Simulation summary

AM05 gives orthorhombic BaCaZr₂O₆(100) [Imm2] (d_slab = 5.8 Å) an ionization potential (IP) of 4.59 eV.
PBE predicts that rhombohedral Cs₂O(112̄0) [R3̄m] (d_slab = 10.7 Å) has an E_vac − E_CBM of 1.56 eV. When Cs2O (R-3m) is measured, the electron affinity is 0.6 eV.
PET-OMat-S (machine-learned potential) predicts that Sc3AlInN5 [Imm2] has a maximum zone-centre vibrational frequency of the computational cell of 661.9 cm-1 and a ΔE_mix vs. Immm Sc₃In₂N₅ and Immm Sc₃Al₂N₅ of 36.14 meV per atom.
HSE06@PBE predicts that a freestanding sheet of monoclinic HfSSe [C2/m] (2 monolayers) has a calculated E_g of 1.46 eV.
rev-vdW-DF2 predicts that a Fe substitutional on Pt (Fe_{Pt}) (next to 3 S, 1 Se and 2 Te) in monoclinic Pt₃TeS₃Se₂ [Cm] (site fraction 1/9) has an a-axis lattice constant of 11.72 Å, a lattice parameter b of 3.715 Å, a lattice constant c of 8.089 Å, a mean dopant-site bond length (CN = 6) of 2.397 Å and a lattice volume change on a per-atom basis of -1.399 %.
PBE gives MnCo2Ge [Fm-3m] a net spin moment of 1.25 μB/atom. Experimentally, it has a saturation moment per atom of 1.33 μB (bulk).
PBE+D3(BJ) predicts that a freestanding sheet of 3R-MoSSe (1L) (remark: doubtful) has an E_vac − E_CBM of 3.56 eV.
LDA predicts that a Si substitutional on Sb (Si_{Sb}) (site 1 of 2) in triclinic Sb₄Se₃Te₃ [P1̄] (site fraction 1/12) (remark: doubtful: it includes the strain energy of another functional's geometry) has a substitution energy E_sub of 0.63 eV.
PBE predicts that cubic LaB₁₂ [Fm3̄m] has a volume of 8.5 Å^3/atom.
EAM (force field) gives a neutral Ag vacancy (Vac_{Ag}) (site 2 of 2) in 4H-Ag [P6₃/mmc] (36-atom host supercell, chemical potentials taken from the elemental phases) a formation energy of 0.97 eV.
PBE gives Nb(001) (d_slab = 6.6 Å) a density of electronic states g(E) within roughly 0.2 eV on either side of the Fermi level of 1.796 states/eV per atom.
PBE gives a neutral native C interstitial (Cᵢ) in trigonal TiNbAlC [P3̄m1] (32-atom host supercell, chemical potentials taken from the elemental phases) a formation energy of 1.12 eV.
optB88-vdW gives orthorhombic Ni₂GeSi(100) [Pmn2₁] (d_slab = 8.5 Å) a density of electronic states g(E) within roughly 0.2 eV on either side of the Fermi level of 0.478 states/eV per atom.
LDA predicts that a neutral vacant Ba site (Vac_{Ba}) in rock-salt BaTe (in the tellurium-rich limit, using a cell of 32 atoms) has a formation energy of 2.64 eV.
PBE gives hcp Pb(0001) [P6₃/mmc] (d_slab = 17.9 Å) a surface energy of 0.25 J m-2. Experiment gives Pb (Fm-3m) a mean surface energy of 0.62 J/m² (high temperature, printed temperature unit doubtful).
HSE06 gives trigonal Cd₃S₂Se [P3m1] a calculated largest energy gap near the Fermi level of 1.626 eV and a calculated electronic gap between occupied and empty levels of 1.626 eV.
PBEsol+D3(BJ) gives hexagonal LiZn₃(0001) [P6₃/mmc] (d_slab = 6.4 Å) a WF of 4.25 eV.
PBE predicts that AuCuSn8 [C222] has a formation energy per atom of -0.02 eV/atom.
r2SCAN predicts that a Ti substitutional on Nb (Ti_{Nb}) (site 2 of 3) in hexagonal TaNb₅N₆ [P6̄m2] (with 6.67% titanium) has a density of electronic states g(E) within roughly 0.4 eV on either side of the Fermi level of 0.203 states/eV per atom.
LDA+SOC gives a freestanding sheet of orthorhombic SrHfTe₆ [Amm2] (1L) (remark: doubtful) a WF of 4.58 eV.
PBE gives a neutral vacant Hf site (Vac_{Hf}) (next to 1 S, 3 Se and 2 Te) in a sheet of Hf₃S₂Se₂Te₂ (periodic cell with 27 atoms) a WF of 5.67 eV.
PBEsol gives a neutral Sn-on-Bi antisite (Sn_{Bi}) (site 2 of 4) in a sheet of SnGeBi₄Se₄Te₄ (28-atom host supercell, chemical potentials taken from the elemental phases) a formation energy of -0.10 eV.
r2SCAN predicts that a Ta substitutional on W (Ta_{W}) in omega-WB₂ (with 8.33% tantalum) (remark: doubtful: the average over energy may be far from the value at the Fermi level itself, and can even change the other way) has a density of electronic states g(E) within roughly 0.4 eV on either side of the Fermi level of 0.268 states/eV per atom.
AM05 predicts that alpha-Ti [P6₃/mmc] has a density of electronic states g(E) within roughly 0.4 eV on either side of the Fermi level of 1.271 states/eV per atom.